{"formula": "HfO2 (bulk)", "sg": "P21/c", "case": "etch reaction HfO2(s) + 4 CH3SH(g) → Hf(SCH3)4(g) + 2 H2O(g)", "xc": "r²SCAN+rVV10", "overall reaction energy per atom removed [eV]": 3.64}
{"formula": "silicon", "case": "carbon–antimony complex (C_Si–Sb_Si), charge 0, spin 1/2, about C3v symmetry, nucleus: Si with 3 Si at 2.34 Å and 1 Sb at 2.57 Å, 4.32 Å from the atom with the most spin, mean of 3 alike", "xc": "r²SCAN on HSE06 geometries", "net spin on the atom (in its Voronoi cell) [electrons]": 0.047}
{"formula": "lone indium atom on a free-standing one-layer 1H-MoSe2 membrane with one missing Se atom in the top face", "case": "at the transition state for passing through", "xc": "r²SCAN+rVV10", "deformation energy of the sheet [eV]": 5.57}
{"formula": "gaseous tetramethyltin (SnMe4)", "case": "C atom (bonded to 3 H and Sn; one of 4 alike), isolated molecule", "xc": "r²SCAN on r²SCAN+rVV10 geometries", "Bader charge of C (ground state) [e]": -0.35, "Bader charge of C (with the core hole, counting its charge) [e]": -1.24}
{"formula": "amorphous In-Ga-Zn-O (In:Ga:Zn = 2:1:2)", "case": "O atom (bonded to 2 In and 1 Ga; 3.25 Å from the defect) at an O vacancy holding one H (charge +1; as H on metal; the missing O was bonded to 2 In, 1 Ga and 1 Zn; nearest metals Zn at 1.9 Å, In at 2.2 Å, Ga at 2.4 Å, In at 2.6 Å and Zn at 3.1 Å)", "xc": "r2SCAN", "remark": "such values missed their lab check; a learned potential made the glass", "quadrupole coupling C_Q of ¹⁷O [MHz]": 5.26, "field-gradient asymmetry η": 0.59}
{"formula": "low-density a-InGaZnO4 (ρ = 5.24 g/cm³)", "case": "defect-free, quenched sample 4", "xc": "r²SCAN ΔSCF", "remark": "such values missed their lab check; a learned potential made the glass", "change in the mean binding-energy difference O 1s less In 3d (relative to crystalline In2O3) [eV]": 0.15, "change in the mean binding-energy difference O 1s less Ga 2p (relative to crystalline β-Ga2O3) [eV]": -0.21, "change in the mean binding-energy difference O 1s less Zn 2p (relative to crystalline ZnO) [eV]": -0.30}
{"formula": "Zn-Hf co-doped wurtzite Al0.75Sc0.25N with 8.33% Zn and 8.33% Hf on the cation sites", "case": "stress-free, one quasi-random Al28Sc12Hf4Zn4N48 cell", "xc": "r2SCAN", "static permittivity perpendicular to c (at fixed strain)": 9.85, "static permittivity along c (at fixed strain)": 13.85}
{"formula": "α-cristobalite SiO2(101) with 4.9 single silanols per nm²", "case": "reaction O-H* + MoOCl4 → O-MoOCl3* + HCl, 1.63 nm² cell", "xc": "ωB97M-V//r²SCAN+rVV10", "remark": "not checked against measurements", "reaction energy (from the separated reactants to the adsorbed products) [eV]": -0.73, "reaction energy (from the separated reactants to the separated products) [eV]": -0.29, "desorption energy of the gaseous product [eV]": 0.44}
{"formula": "gaseous n-C3F7I", "case": "name: heptafluoro-1-iodopropane", "xc": "binary-encounter-Bethe (BEB) theory on Hartree-Fock orbitals with an ωB97M-V threshold", "remark": "not checked against measurements", "total electron-impact ionization cross section at 12 eV [Å²]": 0.603, "total electron-impact ionization cross section at 15 eV [Å²]": 1.67, "total electron-impact ionization cross section at 20 eV [Å²]": 3.34, "total electron-impact ionization cross section at 30 eV [Å²]": 7.37, "total electron-impact ionization cross section at 50 eV [Å²]": 12.0, "total electron-impact ionization cross section at 70 eV [Å²]": 13.8}
{"formula": "dissociative electron attachment to gas-phase MgCl(NCO) yielding Cl⁻ and Mg(NCO)", "xc": "CCSD(T)//ωB97X-D3(BJ)", "remark": "not checked against measurements", "thermochemical threshold energy at 0 K [eV]": 1.24}
{"formula": "gas-phase dissociative electron attachment e⁻ + iPr-amd → (CH3)2CHNCNCH(CH3)2⁻ + CH3", "case": "parent molecule: the neutral radical of the N,N'-diisopropylacetamidinato ligand", "xc": "r²SCAN-D4//ωB97X-D3(BJ)", "remark": "not checked against measurements", "thermochemical threshold energy at 0 K [eV]": 1.24}
{"formula": "Ge(100)-(2×1) with 0.5 ML OH and 0.5 ML H (one of each on every dimer, OH all on one side of the row)", "case": "band of the N-C stretch of CH3 bonded to N (mixed with the skeletal bend at Hf bonded to three N and O; N-C stretch of CH2 bonded to C and N; the higher in wavenumber of 2 such; 3 modes per cell) at the reacting site after the step O-H* + Hf(NEtMe)4 → O-Hf(NEtMe)3* + HNEtMe, 1.3 nm² cell", "xc": "PBEsol", "remark": "the product may have lower forms", "mean length of the stretching bonds [Å]": 1.450}
{"formula": "gaseous BH(NEt2)⁻", "case": "singlet, anion of: (diethylamido)hydridoboron", "xc": "ωB97X-D3(BJ)", "remark": "the ion is at best metastable", "Hirshfeld charge on the B atom [e]": -0.50, "Hirshfeld charge on the lone H on the central B [e]": -0.15, "Hirshfeld charge on the diethylamido ligand [e]": -0.35}
{"formula": "wurtzite AlN with In on 8.33% of the cation sites", "case": "(0001) film at 0% biaxial strain, one quasi-random Al44In4N48 cell, single domain", "xc": "r2SCAN", "remark": "not checked against measurements", "piezoelectric constant e33 [C/m²]": 1.40, "piezoelectric constant e31 [C/m²]": -0.57, "piezoelectric constant e15 [C/m²]": -0.32, "piezoelectric constant e31,f of a clamped film [C/m²]": -0.97}
{"formula": "AlMe2Cl adsorbed on hydroxylated α-Al2O3(0001), with 15.3 bridging OH per nm²", "case": "coverage 0.73 per nm², intact", "xc": "RPA+rSE@PBEsol//r²SCAN+rVV10", "remark": "not checked against measurements; counts from the monomer, though the vapour can be largely dimers", "adsorption energy (negative if bound) [eV]": -1.87}
{"formula": "gaseous FeO2", "case": "name: iron dioxide", "xc": "ωB97X-D3(BJ)", "remark": "a ground state's spin is unsure", "Hirshfeld charge on the Fe atom [e]": 0.64, "Hirshfeld charge on each O atom [e]": -0.32, "Hirshfeld spin population on the Fe atom": 3.19, "Hirshfeld spin population on each O atom": 0.41}
{"formula": "gas-phase ion-pair formation e⁻ + AsH2(NEt2) → AsH(NEt2)⁺ + H⁻ + e⁻", "xc": "CCSD(T)//ωB97X-D3(BJ)", "remark": "not checked against measurements", "thermochemical threshold energy at 0 K [eV]": 8.60}
{"formula": "an isolated pair of neutral Cl and Ru atoms", "case": "lowest electronic state found, relative to the separate atoms", "xc": "scalar-relativistic Hartree-Fock", "remark": "not checked against measurements", "interaction energy (0.6 Å apart) [eV]": 784.5, "interaction energy (0.7 Å apart) [eV]": 478.0, "interaction energy (0.8 Å apart) [eV]": 296.0, "interaction energy (0.9 Å apart) [eV]": 179.7, "interaction energy (1 Å apart) [eV]": 110.5, "interaction energy (1.1 Å apart) [eV]": 69.53}
{"formula": "intermediate in the aqueous oxidation of the Si-H bond of Si(GeH3)F2-H (a cluster model of SiGe) by HO2⁻", "case": "3 further explicit waters, etchant at 1 mol/L, multistep oxidation; at this point: adduct", "xc": "B3LYP-D4/C-PCM", "Si-H distance (bond to the leaving group) [Å]": 1.483, "Si-O distance (new bond) [Å]": 1.797, "angle between the new bond and the bond to the leaving group [degrees]": 92}
{"formula": "GaAs", "sg": "F-43m", "case": "Cd on Ga's site at the extrinsic stacking fault on (111), charge -1", "xc": "HSE06 on r²SCAN geometries (VASP)", "remark": "not checked against measurements; uncertain by about 0.005 eV from the potential step across the fault", "segregation energy (on the site nearest the fault plane, negative if bound, from the side of the polar fault on which the guest's energy is lower) [eV]": 0.001, "segregation energy (on the lowest site near the fault, negative if bound, from the side of the polar fault on which the guest's energy is lower) [eV]": -0.024}
{"formula": "Zr2Ga3", "sg": "Fdd2", "case": "r2SCAN structure, axes c < a < b", "xc": "LAK", "ballistic conductance per area (across the (001) plane) [×10¹⁵ S/m²]": 0.483, "ballistic conductance per area (across the (100) plane) [×10¹⁵ S/m²]": 0.345, "ballistic conductance per area (across the (010) plane) [×10¹⁵ S/m²]": 0.317, "ballistic conductance per area (across the (110) plane) [×10¹⁵ S/m²]": 0.343, "ballistic conductance per area (across the (101) plane) [×10¹⁵ S/m²]": 0.449, "ballistic conductance per area (across the (011) plane) [×10¹⁵ S/m²]": 0.464}
{"formula": "amorphous In-Ga-Zn-O (In:Ga:Zn = 3:1:2)", "case": "In atom (bonded to 5 O; to 6 O without the defect; 2.54 Å from the defect) at interstitial H (charge +1; as a hydroxyl; nearest metals Zn at 2.5 Å, In at 2.5 Å, Zn at 2.7 Å, In at 2.8 Å and Ga at 3.5 Å)", "xc": "LAK on r²SCAN geometries", "remark": "such values missed their lab check, which had only other elements; a learned potential made the glass; includes a lasting rearrangement of the glass", "quadrupole coupling C_Q of ¹¹⁵In [MHz]": -77}
{"formula": "zinc-blende GeSi", "case": "iridium-on-germanium substitution", "xc": "HSE06", "remark": "not converged with the cell's size; unreliable, as a larger cell changes the relaxation energy greatly", "mean phonon energy (hole capture at charge -1) [meV]": 30}
{"formula": "the Σ37 (610)[001] symmetric tilt grain boundary in rock-salt MgO", "xc": "r2SCAN", "remark": "not checked against measurements", "grain boundary energy [J/m²]": 1.642, "excess volume per area [Å]": 1.15}